Relaxed structures from a DFT study of the gas-phase oxidative addition MoHCp(CO)2 + CH3CH2I → MoH(C2H5)CpI(CO)2

They can include metastable forms and fragments. Learned potentials proposed many of the starting structures.

A free molecule (9 C, 11 H, 1 I, 1 Mo and 2 O atoms, singlet), relaxed in ωB97X-D3(BJ):
24
pbc="F F F"
Mo 0.237 -0.733 0.065
C 1.485 1.134 0.262
H 1.754 1.411 -0.769
H 2.433 0.854 0.739
C 0.876 2.324 0.999
H -0.083 2.655 0.566
H 1.553 3.196 0.968
H 0.689 2.108 2.064
C -1.695 0.421 -0.254
H -2.087 1.109 0.494
C -0.869 0.776 -1.361
H -0.482 1.77 -1.576
C -0.619 -0.391 -2.117
H 0.023 -0.457 -2.992
C -1.285 -1.483 -1.491
H -1.285 -2.512 -1.848
C -1.969 -0.983 -0.336
H -2.62 -1.552 0.325
C -0.2 -0.394 1.955
O -0.462 -0.213 3.056
C 0.342 -2.724 0.505
O 0.372 -3.831 0.758
H 1.373 -1.003 1.297
I 2.519 -1.484 -1.309

The reactants' complex (9 C, 11 H, 1 I, 1 Mo and 2 O atoms, singlet), relaxed in ωB97X-D3(BJ):
24
pbc="F F F"
Mo -0.066 -0.645 -0.687
C -1.962 0.766 -1.022
H -2.609 1.087 -0.206
C -0.814 1.454 -1.489
H -0.44 2.405 -1.113
C -0.238 0.683 -2.543
H 0.639 0.957 -3.127
C -1.043 -0.482 -2.73
H -0.9 -1.242 -3.497
C -2.111 -0.431 -1.777
H -2.919 -1.154 -1.675
C -0.121 -2.612 -0.598
O -0.131 -3.766 -0.591
C 1.776 -1.095 -1.099
O 2.873 -1.324 -1.379
H 1.129 0.249 0.144
C 1.674 0.643 3.105
H 2.192 0.417 2.161
H 1.853 -0.184 3.808
H 2.118 1.559 3.53
C 0.192 0.857 2.869
H -0.011 1.679 2.171
H -0.372 1.018 3.797
I -0.71 -0.841 1.949
